[HSE06] BaTeI in Immm, (010) surface, 9.7 Å film: ionization energy = 5.2 eV
[LDA] (11-20)-oriented Hf2ZrC2N surface in P3m1, 6.5 Å thick film: DOS within ~0.2 eV of EF = 0.508 states/eV per atom
[MACE-MPA-0 (machine-learned potential)] (010)-oriented Ba2BiNbO6 surface in C2/m, 6.0 Å thick film: surface energy = 0.5 J m⁻²
[r2SCAN+SOC] (101)-oriented HfPd4Zn5 surface in P4/mmm, 6.0 Å thick film: work function = 4.3 eV
[LDA] A15 trimolybdenum silicide, Cu substituting for Si (Cu_Si), sublattice concentration 1/8 (remark: doubtful: it includes the strain energy of another functional's geometry): energy of substitution = 1.5 eV
[LDA] (110)-oriented ordered YIn0.2Al0.8 surface in P4/mmm, 7.6 Å thick film (remark: doubtful: it includes the strain energy of another functional's geometry): surface energy = 1.4 J m⁻²
[r²SCAN] Ca3Ir2Ga in R-3c, neutral interstitial Ir (Ir_i), supercell size: 24 atoms, reference: pure elements: energy of formation = 0.1 eV
[PBEsol] (001)-oriented SrBiAs surface in Cmcm, 10.8 Å thick film (remark: doubtful): DOS within ~0.2 eV of EF = 0.589 states/eV per atom
[HSE06] SrPt2In2 in P21/m: E_form = -0.8 eV atom⁻¹
[r2SCAN+D3(BJ)] ordered Sn0.5Ge0.5O2 in C2/m: E_form = -1.7 eV atom⁻¹
[PBEsol] Mg2LaPt in Cmcm (remark: without LO-TO splitting): highest phonon wavenumber at q = 0 (without LO–TO splitting) = 257 cm⁻¹
[vdW-DF] (0001)-oriented Sr3MnN3 surface in P63/m, 5.2 Å thick film: DOS within ~0.2 eV of EF = 0.599 states/eV per atom, spin polarisation in the vicinity of the Fermi level = 68.01 %, largest on-site spin moment = 0.560 μB
[HSE06] YSeO3F in P21/m: atomic volume = 17 Å^3/atom
[HSE06] HfTiTaPd in P4mm, (110) surface, 11.4 Å film: calculated band gap = 0.0 eV
[SevenNet-l3i5 (machine-learned potential)] Zr4CuAs in P4/mcc, Au substituting for Cu (Au_Cu), sublattice concentration 1/4: energy of substitution = -0.8 eV
[PBEsol] HfZrIr3W in R3m: E_form = -0.6 eV atom⁻¹
[PBEsol] (010)-oriented SrLaAgSTe2 surface in Cmcm, 7.2 Å thick film: calculated minimum vertical band gap = 1.106 eV
[r²SCAN] YLu3Sc4In4O2 in Amm2: atomic volume = 22 Å^3/atom
[PET-OMat-S (machine-learned potential)] (11-20)-oriented RbLiTeCl6 surface in P312, 6.6 Å thick film: surface energy = 0.2 J m⁻²
[r²SCAN] RuCo2Ni2RhAl6 in Pmm2: atomic volume = 12 Å^3/atom
[PBEsol+DMFT] Y2FeIrGa4 in Amm2, neutral Fe-on-Ga antisite (next to 1 Fe, 1 Ga and 2 Ir), 32-atom cell (remark: not the ground state): maximum long-time d-shell magnetic moment in the paramagnetic phase = 2.237 μB, maximum short-time (τ = 0) d-shell moment = 2.592 μB
[HSE06] RuRhCoAl3 in P3m1, (11-20) surface, 8.3 Å film: calculated band gap = 0.0 eV
[PBEsol] (0001)-oriented Ti3Pd4In2 surface in P-3m1, 8.5 Å thick film (remark: doubtful): largest on-site spin moment = 0.000 μB
[HSE06] Cd3Hg3S4Te2 in P3m1: calculated HOMO-LUMO energy gap ΔEHL = 0.128 eV